Simulation summary

monoclinic zirconium oxide, arsenic-for-zirconium substitution (As(Zr)), lowest-energy configuration for each charge state / HSE06 (remark: not checked against measurements) / defect level E(+1/-1) − E_v, hydrostatic strain with ΔV/V₀ = -1.5%: 2.483 eV / defect level E(+1/-1) − E_v, hydrostatic strain with ΔV/V₀ = +1.5%: 2.308 eV / Fermi level above E_V at which the stable charge state changes between +1 and -1, with -2% biaxial strain in the (001) plane: 2.791 eV / Fermi level above E_V at which the stable charge state changes between +1 and -1, with +2% biaxial strain in the (001) plane: 2.113 eV / (+1/-1) charge transition level above the VBM at -1% strain under uniaxial stress along [100]: 2.458 eV / (+1/-1) charge transition level above the VBM at +1% strain under uniaxial stress along [100]: 2.307 eV
cubic magnesia (MgO) (space group Fm-3m, cubic), missing oxygen atom (V(O)), lowest-energy configuration for each charge state / HSE06 (remark: the supercell may bias an open shell's anisotropy; not checked against measurements) / defect level E(+1/0) − E_v, hydrostatic strain with ΔV/V₀ = -1.5%: 3.772 eV / defect level E(+1/0) − E_v, hydrostatic strain with ΔV/V₀ = +1.5%: 3.782 eV / Fermi level above E_V at which the stable charge state changes between +1 and 0, with -2% biaxial strain in the (001) plane: 3.711 eV / Fermi level above E_V at which the stable charge state changes between +1 and 0, with +2% biaxial strain in the (001) plane: 3.752 eV / (+1/0) charge transition level above the VBM at -1% strain under uniaxial stress along [110]: 3.743 eV / (+1/0) charge transition level above the VBM at +1% strain under uniaxial stress along [110]: 3.735 eV
theta-aluminium oxide, nitrogen-fluorine pair (N(O)–F(O)), lowest-energy configuration for each charge state / HSE06 (remark: the supercell may bias an open shell's anisotropy; its two charges lie on unlike sites or axes; not checked against measurements) / defect level E(+1/0) − E_v, hydrostatic strain with ΔV/V₀ = -1.5%: 1.852 eV / defect level E(+1/0) − E_v, hydrostatic strain with ΔV/V₀ = +1.5%: 1.845 eV / Fermi level above E_V at which the stable charge state changes between +1 and 0, with -2% biaxial strain in the (001) plane: 1.843 eV / Fermi level above E_V at which the stable charge state changes between +1 and 0, with +2% biaxial strain in the (001) plane: 1.903 eV / (+1/0) charge transition level above the VBM at -1% strain under uniaxial stress along [100]: 1.854 eV / (+1/0) charge transition level above the VBM at +1% strain under uniaxial stress along [100]: 1.844 eV
InGaZnO4 (space group P2/m), technetium substituting for gallium, with its cations ordered, in its lowest form at each charge / HSE06 (remark: the supercell may bias an open shell's anisotropy; not checked against measurements) / defect level E(+2/+1) − E_v, hydrostatic strain with ΔV/V₀ = -1.5%: 2.044 eV / defect level E(+2/+1) − E_v, hydrostatic strain with ΔV/V₀ = +1.5%: 2.120 eV / Fermi level above E_V at which the stable charge state changes between +2 and +1, with -2% biaxial strain in the (001) plane: 2.196 eV / Fermi level above E_V at which the stable charge state changes between +2 and +1, with +2% biaxial strain in the (001) plane: 1.994 eV / (+2/+1) charge transition level above the VBM at -1% strain under uniaxial stress along [100]: 2.045 eV / (+2/+1) charge transition level above the VBM at +1% strain under uniaxial stress along [100]: 2.121 eV
β-trisilicon tetranitride, oxygen-carbon pair (O(i)–C(N)), lowest-energy configuration for each charge state / HSE06 (remark: the supercell may bias an open shell's anisotropy; not checked against measurements) / defect level E(0/-1) − E_v, hydrostatic strain with ΔV/V₀ = -1.5%: 1.389 eV / Fermi level above E_V at which the stable charge state changes between 0 and -1, with -2% biaxial strain in the (001) plane: 1.141 eV / ε(0/-1) − E_VBM for the lowest-energy orientation under [100] uniaxial stress at -1% strain: 1.365 eV / ε(0/-1) − E_VBM for the lowest-energy orientation under [100] uniaxial stress at +1% strain: 1.458 eV
cubic diamond (carbon), substitutional lithium (Li(C)), lowest-energy configuration for each charge state / HSE06 (remark: the spin is unsure) / defect level E(+1/0) − E_v, hydrostatic strain with ΔV/V₀ = -1.5%: 0.966 eV / defect level E(+1/0) − E_v, hydrostatic strain with ΔV/V₀ = +1.5%: 0.948 eV / (+1/0) transition level above the valence band maximum under -2% biaxial (001) in-plane strain, for the lowest-energy orientation: 0.851 eV / (+1/0) transition level above the valence band maximum under +2% biaxial (001) in-plane strain, for the lowest-energy orientation: 0.705 eV / ε(+1/0) − E_VBM for the lowest-energy orientation under [110] uniaxial stress at -1% strain: 0.946 eV / ε(+1/0) − E_VBM for the lowest-energy orientation under [110] uniaxial stress at +1% strain: 0.923 eV
hexagonal lanthanum(III) oxide, vacancy-fluorine pair (V(La)–F(O)), lowest-energy configuration for each charge state / HSE06 (remark: the supercell may bias an open shell's anisotropy; not checked against measurements) / defect level E(-2/-3) − E_v, hydrostatic strain with ΔV/V₀ = -1.5%: 5.257 eV / defect level E(-2/-3) − E_v, hydrostatic strain with ΔV/V₀ = +1.5%: 5.222 eV / Fermi level above E_V at which the stable charge state changes between -2 and -3, with -2% biaxial strain in the (001) plane: 5.277 eV / ε(-2/-3) − E_VBM for the lowest-energy orientation under [100] uniaxial stress at -1% strain: 5.225 eV / ε(-2/-3) − E_VBM for the lowest-energy orientation under [100] uniaxial stress at +1% strain: 5.221 eV
HfZrO4 (space group Pc), W on Hf's site next to a vacancy of Zr, an ordered alloy, in its lowest form at each charge / HSE06 (remark: the supercell may bias an open shell's anisotropy; its two charges lie on unlike sites or axes; not checked against measurements) / defect level E(-3/-4) − E_v, hydrostatic strain with ΔV/V₀ = -1.5%: 4.529 eV / defect level E(-3/-4) − E_v, hydrostatic strain with ΔV/V₀ = +1.5%: 4.453 eV / Fermi level above E_V at which the stable charge state changes between -3 and -4, with -2% biaxial strain in the (001) plane: 4.515 eV / Fermi level above E_V at which the stable charge state changes between -3 and -4, with +2% biaxial strain in the (001) plane: 4.525 eV / (-3/-4) charge transition level above the VBM at -1% strain under uniaxial stress along [100]: 4.453 eV / (-3/-4) charge transition level above the VBM at +1% strain under uniaxial stress along [100]: 4.517 eV